Computed values

[BEEF-vdW] In9Ag3Ni2Pd (P3m1), neutral indium vacancy (VIn) (next to 3 Ag, 6 In, 1 Ni and 1 Pd), 45-atom host supercell: density of states within about 0.4 eV of the Fermi level = 0.347 states/eV per atom
[rMS-RPBEl] Cu3Ta (P4/mmm), neutral copper vacancy (VCu) (13-fold site), 32-atom host supercell: density of states within about 0.4 eV of the Fermi level = 0.601 states/eV per atom
[DFT (r2SCAN)] Zr7C3N4 (Cm), F substituting for N (site 2 of 4), 1 in 12: density of states within about 0.4 eV of the Fermi level = 0.248 states/eV per atom
[PBEsol+SOC] ordered Fe3Ga0.5Al0.5 (P4/mmm): density of states within about 0.4 eV of the Fermi level = 0.699 states/eV per atom, largest spin moment on one atom = 2.349 μB, largest orbital moment on one atom, in size = 0.064 μB
[DFT (r2SCAN)] Zn8CuHf3 (Cm): density of states within about 0.4 eV of the Fermi level = 0.570 states/eV per atom
[hybrid DFT (HSE06)] PbO2 (Pnma), Fe substituting for Pb, 1 in 8: density of states within about 0.4 eV of the Fermi level = 0.079 states/eV per atom, spin polarisation near the Fermi level = 8.08 %, net spin moment of the cell = 2.983 μB, largest spin moment on one atom = 2.413 μB
[DFT-LDA] WReNb2Se8 (Cm) (remark: doubtful: the average over energy may be far from the value at the Fermi level itself, and can even change the other way): density of states within about 0.4 eV of the Fermi level = 0.377 states/eV per atom
[r2SCAN+D3(BJ)] Ir7V (Fm-3m): density of states within about 0.4 eV of the Fermi level = 0.746 states/eV per atom
[DFT (r2SCAN)] AuTi4SiN2 (P-6m2), silicon-site arsenic (AsSi), substitution level 1/4: density of states within about 0.4 eV of the Fermi level = 0.520 states/eV per atom
[DFT (r2SCAN)] V2Hf2C3 (C2/m), hafnium-site yttrium (Y_Hf), substitution level 1/10: density of states within about 0.4 eV of the Fermi level = 0.381 states/eV per atom
[hybrid DFT (HSE06)] Rh2YLaGe4 (C2/m), neutral germanium self-interstitial (Ge_i), 32-atom host supercell: density of states within about 0.4 eV of the Fermi level = 0.255 states/eV per atom
[r2SCAN+SOC] Zn2CuPt2Ti2Mg (P-4m2): density of states within about 0.4 eV of the Fermi level = 0.503 states/eV per atom
[HISS] LaCa4Sr2 (P3m1), neutral strontium-on-lanthanum antisite (SrLa), 28-atom host supercell: density of states within about 0.4 eV of the Fermi level = 1.037 states/eV per atom
[DFT (r2SCAN)] Pd3Pt4TiSi8 (Pm), platinum-site ruthenium (RuPt) (site 3 of 4), substitution level 1/8: density of states within about 0.4 eV of the Fermi level = 0.350 states/eV per atom
[DFT (r2SCAN)] Ni4ScLa (F-43m), scandium-site hafnium (HfSc), substitution level 1/4: density of states within about 0.4 eV of the Fermi level = 0.660 states/eV per atom
[DFT (r2SCAN)] Ga10NiCoSc2 (P4/mmm), neutral gallium vacancy (VGa) (next to 8 Ga and 4 Sc), 28-atom host supercell: density of states within about 0.4 eV of the Fermi level = 0.326 states/eV per atom
[PBEsol+U+SOC] InTi2N MAX phase, indium-site beryllium (BeIn), substitution level 1/8: density of states within about 0.4 eV of the Fermi level = 0.498 states/eV per atom
[DFT (r2SCAN)] V2Ti (Fd-3m): density of states within about 0.4 eV of the Fermi level = 2.230 states/eV per atom
[hybrid DFT (HSE06)] TaS2 (R-3m), tantalum-site lithium (LiTa), substitution level 1/8 (remark: doubtful): density of states within about 0.4 eV of the Fermi level = 0.268 states/eV per atom
[hybrid DFT (HSE06)] In4Au4Ag5Ni3 (P-43m): density of states within about 0.4 eV of the Fermi level = 0.286 states/eV per atom
[DFT-LDA] Ti3ZrN (Pm-3m): density of states within about 0.4 eV of the Fermi level = 0.988 states/eV per atom
[DFT (r2SCAN)] W6ZrB7 (C2/c), far configuration: density of states within about 0.4 eV of the Fermi level = 0.343 states/eV per atom
[hybrid DFT (HSE06)] Cu3SbS4 (Pmn21), Co substituting for Cu (site 1 of 2), 1 in 12: density of states within about 0.4 eV of the Fermi level = 0.087 states/eV per atom
[BEEF-vdW] WTa10 (C2/m): density of states within about 0.4 eV of the Fermi level = 1.238 states/eV per atom
[OFR2] Y5Si3 (Fmmm), silicon-site aluminum (AlSi) (10-fold site), substitution level 1/12: density of states within about 0.4 eV of the Fermi level = 1.051 states/eV per atom
[vdW-DF-C09] Al6Y (P4/nbm), neutral oxygen at an interstitial site (O_i), 28-atom host supercell: density of states within about 0.4 eV of the Fermi level = 0.280 states/eV per atom
[DFT (r2SCAN)] Sn7CdO8 (Pmm2): density of states within about 0.4 eV of the Fermi level = 0.094 states/eV per atom
[hybrid DFT (HSE06)] Ni3Sn-type InNi3, nickel-site silver (AgNi), doped with 5.56% silver (remark: doubtful: the cells may be in different spin or electronic states, so their differences needn't come from the stated change): density of states within about 0.4 eV of the Fermi level = 0.243 states/eV per atom, spin polarisation near the Fermi level = -0.48 %, net spin moment of the cell = 12.16 μB, largest spin moment on one atom = 0.913 μB
[HSE12s] CoZr5Sb3 (P63/mcm): density of states within about 0.4 eV of the Fermi level = 0.553 states/eV per atom
[AM05] Mg4Pd2Sn5 (P2/m), neutral Mg vacancy (next to 4 Pd), 33-atom cell: density of states within about 0.4 eV of the Fermi level = 0.393 states/eV per atom
[DFT (PBEsol)] In3NiPt2La3 (P31m), neutral indium self-interstitial (In_i), 27-atom host supercell (remark: doubtful: the average over energy may be far from the value at the Fermi level itself, and can even change the other way): density of states within about 0.4 eV of the Fermi level = 0.570 states/eV per atom
[hybrid DFT (HSE06)] SnGe11 (Pm), neutral germanium vacancy (VGe) (site 9 of 11), 24-atom host supercell: density of states within about 0.4 eV of the Fermi level = 0.132 states/eV per atom